First-principles data

- Pnma SrRuO3(100) on F-43m BP(110): r²SCAN+rVV10 shortest distance across 1.42 Å, interface dipole -0.511 eV
- gold(111) on a calcium titanate (100) substrate: r²SCAN+rVV10 shortest distance across 2.30 Å, interface dipole 0.803 eV
- titanium(10-10) on a sodium bromide (100) substrate: r²SCAN+rVV10 shortest distance across 2.69 Å, interface dipole 1.35 eV
- PtIn2(110) on a cubic zinc sulfide (110) substrate: r²SCAN+rVV10 shortest distance across 2.48 Å, interface dipole -0.311 eV
- dititanium carbide (100) on a magnesium oxide (100) substrate, fit 2: r²SCAN+rVV10 shortest distance across 2.09 Å, interface dipole 1.49 eV
- barium peroxide (001) on a silicon(100) substrate: r²SCAN+rVV10 shortest distance across 1.70 Å, interface dipole -3.67 eV
- Nb3Se4(10-10) on a calcium metaantimonate (10-11) substrate: r²SCAN+rVV10 shortest distance across 1.80 Å, interface dipole -1.63 eV
- tantalum diarsenide (20-1) on a beryllium telluride (110) substrate: r²SCAN+rVV10 shortest distance across 2.25 Å, interface dipole 0.812 eV
- P4/mmm FePt(001) on Fm-3m NaBr(100): r²SCAN+rVV10 shortest distance across 2.85 Å, interface dipole 1.08 eV
- iron(100) on a neodymium metaborate (10-1) substrate: r²SCAN+rVV10 shortest distance across 2.18 Å, interface dipole 0.664 eV
- I4/mmm In(101) on F-43m GaSb(111)A: r²SCAN+rVV10 shortest distance across 2.69 Å, interface dipole -0.566 eV
- NbAu2(10-11) on an AlGaN2(010) [wurtzite (10-10)] substrate: r²SCAN+rVV10 shortest distance across 2.12 Å, interface dipole 0.255 eV
- thulium(0001) on a 4H silicon carbide (0001)A substrate: r²SCAN+rVV10 shortest distance across 2.28 Å, interface dipole -0.282 eV
- P4/mmm TiAl(001) on Fm-3m HgF2(111): r²SCAN+rVV10 shortest distance across 1.89 Å, interface dipole -1.70 eV
- tantalum(110) on a rhombohedral germanium telluride (11-20) substrate: r²SCAN+rVV10 shortest distance across 2.54 Å, interface dipole 0.152 eV
- Fm-3m NdTe(100) on Fm-3m SrSe(100): r²SCAN+rVV10 shortest distance across 3.16 Å, interface dipole 1.12 eV
- I4/m Ti5Te4(110) on Pnma MoO3(100): r²SCAN+rVV10 shortest distance across 1.88 Å, interface dipole -2.68 eV
- CoGa3(111) on a calcium iodide (0001) substrate: r²SCAN+rVV10 shortest distance across 2.83 Å, interface dipole 0.923 eV
- rock-salt niobium nitride (100) on a lithium bromide (100) substrate: r²SCAN+rVV10 shortest distance across 2.12 Å, interface dipole -0.00196 eV
- Ba3SnO(100) on a potassium fluoride (100) substrate: r²SCAN+rVV10 shortest distance across 2.61 Å, interface dipole 1.31 eV
- TiRu(100) on a t-ZrO2(001) substrate, fit 4: r²SCAN+rVV10 shortest distance across 1.90 Å, interface dipole -0.600 eV
- yttrium antimonide (100) on a copper indium telluride (001) substrate: r²SCAN+rVV10 shortest distance across 2.79 Å, interface dipole -1.33 eV
- platinum(110) on a tetragonal barium titanate (100) substrate, fit 3: r²SCAN+rVV10 shortest distance across 2.08 Å, interface dipole 0.750 eV
- cadmium chloride (0001) on a silicon(111) substrate, fit 2: r²SCAN+rVV10 shortest distance across 2.27 Å
- titanium(0001) on a lead(II) oxide (100) substrate: r²SCAN+rVV10 shortest distance across 1.80 Å, interface dipole 1.51 eV
- hafnium(0001) on a lithium phosphide (0001) substrate: r²SCAN+rVV10 shortest distance across 2.67 Å, interface dipole 2.83 eV
- Pm-3m FeRh(110) on F-43m CuI(110): r²SCAN+rVV10 shortest distance across 2.42 Å, interface dipole 0.751 eV
- aluminum(111) on a cubic copper(I) iodide (111)A substrate, fit 3: r²SCAN+rVV10 shortest distance across 2.49 Å, interface dipole -0.580 eV
- platinum(100) on a strontium titanate (100) substrate: r²SCAN+rVV10 shortest distance across 2.14 Å, interface dipole 1.41 eV
- PrPt2(110) on a lithium antimonide (110) substrate, fit 2: r²SCAN+rVV10 shortest distance across 2.49 Å, interface dipole 0.176 eV
- gold(100) on a rhombohedral copper aluminum oxide (01-12) substrate: r²SCAN+rVV10 shortest distance across 2.78 Å, interface dipole 0.726 eV
- ZrPtGe(100) on a calcium titanate (010) substrate: r²SCAN+rVV10 shortest distance across 2.08 Å, interface dipole -0.338 eV